Task: estimate the PBEsol result for S substituting for Sc at the Σ3 (112)[1-10] symmetric tilt grain boundary in L12 Al3Sc (one solute atom per 1.64 nm²) (remark: not checked against measurements).
Answer: E_seg at the most stable segregation site, relative to a substitutional site in bulk Al3Sc (negative if bound) -1.87 eV